Computed values

compound	space group	method	result
trigonal TlHgUCl6	P-31c	r2SCAN+rVV10	electron mass (in the ab plane) 40 m_e; electron mass (along c) 34 m_e
triclinic C16H19BrN2O	P-1	r2SCAN+rVV10	electron mass (at 5° from [110]) 3.3 m_e; electron mass (at 16° from [1−1−1]) 33 m_e; electron mass (at 21° from [101]) 50 m_e
monoclinic zinc succinate (ZnH4C4O4)	C2	r2SCAN	electron mass (at 2° from a) 2.3 m_e; electron mass (at 2° from the normal to the ab plane) 4.2 m_e; electron mass (along b) 4.5 m_e
triclinic C12H11NO2S	P-1	r2SCAN+rVV10	electron mass (at 19° from [101]) 3.3 m_e; electron mass (at 26° from the normal to the ac plane) 6.1 m_e; electron mass (at 6° from [11−1]) 8.9 m_e
monoclinic Rb2LiBS3	C2	r2SCAN+rVV10	electron mass (along b) 1.8 m_e; electron mass (along a) 1.8 m_e; electron mass (normal to the ab plane) 14 m_e
orthorhombic Rb2BeTe2	Ibam	r2SCAN+rVV10	electron mass (along c) 0.45 m_e; electron mass (along a) 0.67 m_e; electron mass (along b) 1.1 m_e
Na2CaP2O7	P-1	r2SCAN	electron mass (at 25° from [110]) 0.55 m_e; electron mass (across that direction) 0.54 m_e
monoclinic TeSeI2	Cm	r2SCAN+rVV10	electron mass (along b) 0.20 m_e; electron mass (at 14° from the normal to the ab plane) 0.35 m_e; electron mass (at 14° from a) 1.3 m_e
monoclinic K4Ba2GeP4	Cc	r2SCAN+rVV10	electron mass (at 5° from the normal to the bc plane) 0.26 m_e; electron mass (along b) 0.28 m_e; electron mass (at 5° from c) 0.50 m_e
Hf2Se3S3	Pm	r2SCAN+rVV10	electron mass (at 2° from a) 0.19 m_e; electron mass (along b) 3.8 m_e; electron mass (at 2° from the normal to the ab plane) 5.4 m_e
Na2LiAsBr6	R3	r2SCAN+rVV10	electron mass (in the ab plane) 5.5 m_e; electron mass (along c) 2.8 m_e
hexagonal K2NaP	P6_3/mmc	r2SCAN+rVV10	electron mass (in the ab plane) 0.19 m_e; electron mass (along c) 0.21 m_e
C20H20CdN2O8	P-1	r2SCAN+rVV10	electron mass (at 3° from a) 1.9 m_e; electron mass (at 12° from [111]) 8.7 m_e
K2RaU2O7	I4/mmm	r2SCAN+U	electron mass (in the ab plane) 2.6 m_e
monoclinic KCaBO3	C2/m	r2SCAN	electron mass (at 17° from the normal to the bc plane) 0.57 m_e; electron mass (along b) 0.65 m_e; electron mass (at 17° from c) 0.68 m_e
C18H30N4S2	P-1	r2SCAN+rVV10	electron mass (at 2° from [1−10]) 0.93 m_e; electron mass (at 22° from [110]) 4.3 m_e; electron mass (at 2° from the normal to the ab plane) 16 m_e
rhombohedral Gd6SeO12	R-3	r2SCAN	electron mass (in the ab plane) 0.94 m_e; electron mass (along c) 1.5 m_e
orthorhombic Fr3RuH7	Fmm2	r2SCAN	electron mass (along b) 0.29 m_e; electron mass (along c) 0.93 m_e; electron mass (along a) 1.0 m_e
K2NaBiBr6	P21/c	r2SCAN+rVV10	electron mass (along b) 0.66 m_e; electron mass (at 25° from the normal to the bc plane) 1.3 m_e; electron mass (at 5° from [10−1]) 1.9 m_e
rhombohedral Cs2LiScBr6	R-3m	r2SCAN+rVV10	electron mass (in the ab plane) 5.2 m_e; electron mass (along c) 7.7 m_e
monoclinic Gd2Si4CN6	P2_1/c	r2SCAN	electron mass (at 2° from a) 7.4 m_e; electron mass (along b) 12 m_e
tetragonal La2MoO6	I-42m	r2SCAN	electron mass (in the ab plane) 3.7 m_e; electron mass (along c) 11 m_e
monoclinic Ba2LaMoO6	C2/m	r2SCAN+U	electron mass (at 2° from the normal to the bc plane) 0.76 m_e; electron mass (at 2° from c) 1.5 m_e; electron mass (along b) 1.5 m_e
monoclinic AgGeF5	C2/c	r2SCAN	electron mass (at 7° from c) 0.53 m_e; electron mass (at 7° from the normal to the bc plane) 0.56 m_e; electron mass (along b) 0.59 m_e